La6FeRuBi2 (R3m, no. 160)
functional: HSEsol+SOC
volume: 29.7 Å³/atom

ordered Si0.1Ge0.9 (I-4m2, no. 119)
functional: r2SCAN meta-GGA
volume: 22.5 Å³/atom

Sc2HfN3 (P-3m1, no. 164)
functional: HSE06 hybrid DFT
volume: 11.4 Å³/atom

CdSnSeTe (P3m1, no. 156)
functional: r²SCAN+D3(BJ)
volume: 32.5 Å³/atom

TiTa5C6 (P-3m1, no. 164)
functional: rSCAN
volume: 10.9 Å³/atom

ordered VI0.75Br1.25 (Cm, no. 8)
functional: rVV10
remark: not the ground state
volume: 28.5 Å³/atom

half-Heusler GdPdSb
functional: r2SCAN meta-GGA
volume: 24.2 Å³/atom

Cu4Sn (I4/m, no. 87), +1.6% biaxial strain in the (001) plane
functional: HSE06 hybrid DFT
volume: 13.9 Å³/atom

BaSrTiS4 (P2_1/m, no. 11)
functional: MACE-MPA-0 (machine-learned potential)
volume: 28.2 Å³/atom

CaTiAu2Ge (I-4m2, no. 119)
functional: DFT (PBEsol)
volume: 19.7 Å³/atom

Ga4AlN4As (I-4m2)
functional: MACE-MPA-0 (machine-learned potential)
remark: doubtful: it relaxed to a cell whose proportions differ from the given one's by over 8%
volume: 13.3 Å³/atom

Cd2MnI5Cl (Cm, no. 8), -1.5% uniaxial strain along [100]
functional: DFT-LDA
volume: 29.8 Å³/atom